r2SCAN with spin–orbit coupling gives AuSr2P [P21/m] (remark: The undoped crystal's own electrons and holes change the coefficient by 10 μV/K or more up to 10¹⁹ per cm³ at 900 K, and the second set's often at heavier doping and lower temperature too. Those values hang on the gap, and on giving electrons and holes the same relaxation time. r2SCAN usually makes a gap too narrow. HSE06 gives these bands a gap of 1.18 eV) an intrinsic charge-carrier density (ni, 600 K) of 9e+15 cm^-3 and an intrinsic charge-carrier density (ni, 900 K) of 4.9e+17 cm^-3.
HSE06 with spin–orbit coupling predicts that ZnCu2GeTe2S2 [C2] has an intrinsic charge-carrier density (ni, 600 K) of 4.2e+15 cm^-3 and an intrinsic charge-carrier density (ni, 900 K) of 2.1e+17 cm^-3.
r2SCAN with spin–orbit coupling gives ZrLa2S5 [Pnma] an intrinsic charge-carrier density (ni, 900 K) of 1.2e+16 cm^-3.
r2SCAN with spin–orbit coupling predicts that BaLaAuTe2Se [Cmcm] (remark: The undoped crystal's own electrons and holes change the coefficient by 10 μV/K or more up to 10¹⁸ per cm³ at 900 K, and the second set's often at heavier doping and lower temperature too. Those values hang on the gap, and on giving electrons and holes the same relaxation time. r2SCAN usually makes a gap too narrow. HSE06 gives these bands a gap of 1.31 eV) has an intrinsic charge-carrier density (ni, 600 K) of 1.1e+15 cm^-3 and an intrinsic charge-carrier density (ni, 900 K) of 8.6e+16 cm^-3.
r2SCAN with spin–orbit coupling predicts that MoYB4 [Pbam] (remark: The undoped crystal's own electrons and holes change the coefficient by 10 μV/K or more up to 10¹⁸ per cm³ at 300 K, up to 10¹⁹ at 600 K and up to 10²⁰ at 900 K, and the second set's often at heavier doping and lower temperature too. Those values, of which some even have their sign reversed, hang on the gap, and on giving electrons and holes the same relaxation time. r2SCAN usually makes a gap too narrow. HSE06 gives these bands a gap of 0.54 eV) has an intrinsic charge-carrier density (ni, 300 K) of 1e+17 cm^-3, an intrinsic charge-carrier density (ni, 600 K) of 8.6e+18 cm^-3 and an intrinsic charge-carrier density (ni, 900 K) of 5.2e+19 cm^-3.
r2SCAN with spin–orbit coupling predicts that Rh3LaSi2 [P6/mmm] (remark: The undoped crystal's own electrons and holes change the coefficient by 10 μV/K or more up to 10²¹ per cm³ at 300 K, up to 10²¹ at 600 K and up to 10²¹ at 900 K, and the second set's often at heavier doping and lower temperature too. Those values, of which some even have their sign reversed, hang on the overlap, and on giving electrons and holes the same relaxation time) has an intrinsic charge-carrier density (ni, 300 K) of 8.1e+21 cm^-3, an intrinsic charge-carrier density (ni, 600 K) of 8.1e+21 cm^-3 and an intrinsic charge-carrier density (ni, 900 K) of 8.2e+21 cm^-3.
r2SCAN with spin–orbit coupling predicts that Bi2OS2 [P4/nmm] (remark: The undoped crystal's own electrons and holes change the coefficient by 10 μV/K or more up to 10¹⁸ per cm³ at 600 K and up to 10¹⁹ at 900 K, and the second set's often at heavier doping and lower temperature too. Those values, of which some even have their sign reversed, hang on the gap, and on giving electrons and holes the same relaxation time. r2SCAN usually makes a gap too narrow. HSE06 gives these bands a gap of 0.64 eV) has an intrinsic charge-carrier density (ni, 300 K) of 2.2e+15 cm^-3, an intrinsic charge-carrier density (ni, 600 K) of 6.2e+17 cm^-3 and an intrinsic charge-carrier density (ni, 900 K) of 5e+18 cm^-3.
r2SCAN with spin–orbit coupling gives PdZnBi2O6 [R3] (remark: The undoped crystal's own electrons and holes change the coefficient by 10 μV/K or more up to 10¹⁸ per cm³ at 600 K and up to 10¹⁹ at 900 K, and the second set's often at heavier doping and lower temperature too. Those values, of which some even have their sign reversed, hang on the gap, and on giving electrons and holes the same relaxation time. r2SCAN usually makes a gap too narrow. HSE06 gives these bands a gap of 1.74 eV) an intrinsic charge-carrier density (ni, 600 K) of 6.3e+16 cm^-3 and an intrinsic charge-carrier density (ni, 900 K) of 2.3e+18 cm^-3.
r2SCAN with spin–orbit coupling predicts that HgAg2GeTe3Se [Cm] (remark: The undoped crystal's own electrons and holes change the coefficient by 10 μV/K or more up to 10¹⁸ per cm³ at 300 K, up to 10¹⁹ at 600 K and up to 10²⁰ at 900 K, and the second set's often at heavier doping and lower temperature too. Those values, of which some even have their sign reversed, hang on the gap, and on giving electrons and holes the same relaxation time. r2SCAN usually makes a gap too narrow. HSE06 gives these bands a gap of 0.38 eV) has an intrinsic charge-carrier density (ni, 300 K) of 6.4e+17 cm^-3, an intrinsic charge-carrier density (ni, 600 K) of 5.8e+18 cm^-3 and an intrinsic charge-carrier density (ni, 900 K) of 2e+19 cm^-3.
HSE06 with spin–orbit coupling gives InCuY2S4 [Cmcm] an intrinsic charge-carrier density (ni, 900 K) of 1.9e+16 cm^-3.
r2SCAN with spin–orbit coupling predicts that CrB-type strontium monogermanide (remark: The undoped crystal's own electrons and holes change the coefficient by 10 μV/K or more up to 10²¹ per cm³ at 300 K, up to 10²¹ at 600 K and up to 10²¹ at 900 K, and the second set's often at heavier doping and lower temperature too. Those values, of which some even have their sign reversed, hang on the overlap, and on giving electrons and holes the same relaxation time. r2SCAN can close a real gap) has an intrinsic charge-carrier density (ni, 300 K) of 9.5e+20 cm^-3, an intrinsic charge-carrier density (ni, 600 K) of 9.9e+20 cm^-3 and an intrinsic charge-carrier density (ni, 900 K) of 1.1e+21 cm^-3.
HSE06 with spin–orbit coupling predicts that ZnCdTe2 [I-42d] has an intrinsic charge-carrier density (ni, 900 K) of 6.9e+14 cm^-3.
HSE06 with spin–orbit coupling gives Sn4CaSe5 [Immm] an intrinsic charge-carrier density (ni, 300 K) of 3.6e+16 cm^-3, an intrinsic charge-carrier density (ni, 600 K) of 1.3e+18 cm^-3 and an intrinsic charge-carrier density (ni, 900 K) of 6.7e+18 cm^-3.
HSE06 with spin–orbit coupling gives SrAg2GeSeS3 [P1] an intrinsic charge-carrier density (ni, 600 K) of 8.4e+13 cm^-3 and an intrinsic charge-carrier density (ni, 900 K) of 9.7e+15 cm^-3.
r2SCAN with spin–orbit coupling predicts that bismuth disulfide [C2/m] (remark: The undoped crystal's own electrons and holes change the coefficient by 10 μV/K or more up to 10¹⁸ per cm³ at 900 K, and the second set's often at heavier doping and lower temperature too. Those values hang on the gap, and on giving electrons and holes the same relaxation time. r2SCAN usually makes a gap too narrow. HSE06 gives these bands a gap of 1.23 eV) has an intrinsic charge-carrier density (ni, 600 K) of 9.6e+15 cm^-3 and an intrinsic charge-carrier density (ni, 900 K) of 5.1e+17 cm^-3.
HSE06 with spin–orbit coupling gives SnCuSeF [P4/nmm] an intrinsic charge-carrier density (ni, 600 K) of 9.5e+14 cm^-3 and an intrinsic charge-carrier density (ni, 900 K) of 9.8e+16 cm^-3.
r2SCAN+U with spin–orbit coupling gives strontium nickelate [P63mc] an intrinsic charge-carrier density (ni, 900 K) of 1.3e+16 cm^-3.
HSE06 with spin–orbit coupling gives KCu3Te2 [C2/m] an intrinsic charge-carrier density (ni, 900 K) of 2e+16 cm^-3.
r2SCAN with spin–orbit coupling predicts that δ-tungsten carbide (remark: The undoped crystal's own electrons and holes change the coefficient by 10 μV/K or more up to 10²¹ per cm³ at 300 K, up to 10²¹ at 600 K and up to 10²¹ at 900 K, and the second set's often at heavier doping and lower temperature too. Those values hang on the overlap, and on giving electrons and holes the same relaxation time. r2SCAN can close a real gap. HSE06 gives these bands no gap) has an intrinsic charge-carrier density (ni, 300 K) of 1.5e+21 cm^-3, an intrinsic charge-carrier density (ni, 600 K) of 1.5e+21 cm^-3 and an intrinsic charge-carrier density (ni, 900 K) of 1.6e+21 cm^-3.
r2SCAN with spin–orbit coupling predicts that paraguanajuatite (bismuth(III) selenide) (remark: The undoped crystal's own electrons and holes change the coefficient by 10 μV/K or more up to 10¹⁸ per cm³ at 300 K, up to 10¹⁹ at 600 K and up to 10²⁰ at 900 K, and the second set's often at heavier doping and lower temperature too. Those values, of which some even have their sign reversed, hang on the gap, and on giving electrons and holes the same relaxation time. r2SCAN usually makes a gap too narrow. HSE06 gives these bands a gap of 0.09 eV) has an intrinsic charge-carrier density (ni, 300 K) of 4.7e+17 cm^-3, an intrinsic charge-carrier density (ni, 600 K) of 4.6e+18 cm^-3 and an intrinsic charge-carrier density (ni, 900 K) of 1.8e+19 cm^-3.
r2SCAN with spin–orbit coupling predicts that hafnium trisulfide [Cmcm] (remark: The undoped crystal's own electrons and holes change the coefficient by 10 μV/K or more up to 10¹⁸ per cm³ at 900 K, and the second set's often at heavier doping and lower temperature too. Those values hang on the gap, and on giving electrons and holes the same relaxation time. r2SCAN usually makes a gap too narrow. HSE06 gives these bands a gap of 1.79 eV) has an intrinsic charge-carrier density (ni, 600 K) of 5.9e+14 cm^-3 and an intrinsic charge-carrier density (ni, 900 K) of 7.2e+16 cm^-3.
HSE06 with spin–orbit coupling gives ZnCuAgGeTe4 [I-4] an intrinsic charge-carrier density (ni, 300 K) of 1.8e+17 cm^-3, an intrinsic charge-carrier density (ni, 600 K) of 3.4e+18 cm^-3 and an intrinsic charge-carrier density (ni, 900 K) of 1.3e+19 cm^-3.
HSE06 with spin–orbit coupling gives Hg3CdSe4 [Pmn21] an intrinsic charge-carrier density (ni, 300 K) of 2.7e+16 cm^-3, an intrinsic charge-carrier density (ni, 600 K) of 6.3e+17 cm^-3 and an intrinsic charge-carrier density (ni, 900 K) of 2.5e+18 cm^-3.
HSE06 with spin–orbit coupling predicts that Ca2HfZrN4 [P2/m] has an intrinsic charge-carrier density (ni, 900 K) of 1.2e+16 cm^-3.